crystal & symmetry & system & theory & remark & result \\
\hline
AgInGeSe$_4$ & I-4 & neutral indium-site vacancy, calculated in a cell of 35 atoms & TPSSh & - & computed E$_{gap}$ (HOMO-LUMO) 0.895 eV; cell spin magnetic moment 1 μB; highest spin magnetic moment among all atomic sites 0.271 μB \\
ordered PbSnS$_{1.75}$Se$_{0.25}$ & Pm & - & v2-sregTM & doubtful: the k-points may have missed a band edge, or a crossing of bands & computed E$_{gap}$ (HOMO-LUMO) 0.044 eV \\